Simulation summary

crystal & space group & functional & calculated energy band gap [eV] \\
\hline
Ta4MnAl7 & R-3m & DFT (r2SCAN) & 0.00 \\
Zn15PtTe16 & I-42m & hybrid DFT (HSE06) & 0.52 \\
CsKLi4Se2S & P4/nmm & hybrid DFT (HSE06) & 2.77 \\
Ac2SbN & P4/nmm & r2SCAN+rVV10 & 0.17 \\
Au17InAl18S36 & Amm2 & B3LYP & 1.64 \\
KNaSb(AsF6)F4 & P1 & hybrid DFT (HSE06) & 4.91 \\
BaYCuTe3 & Cmcm & hybrid DFT (HSE06) & 1.16 \\
VWO5 & Pnma & DFT (r2SCAN) & 1.13 \\
Zr2Ti3Si4 & Pnma & DFT (r2SCAN) & 0.00 \\
GdRh3 & R-3m & DFT (r2SCAN) & 0.00 \\
Os2SiS3 & P-1 & hybrid DFT (HSE06) & 0.42 \\
Ca2AsI & R-3m & r2SCAN+rVV10 & 1.79 \\
Mg5RuTe36O78 & P3 & DFT (r2SCAN) & 1.16 \\
Sr2FeTiO6 & P4/mmm & r2SCANh & 0.00 \\
Mg2Ti3O8 & P4332 & hybrid DFT (HSE06) & 5.25 \\
C3H3N3S3 & P-1 & hybrid DFT (HSE06) & 3.00 \\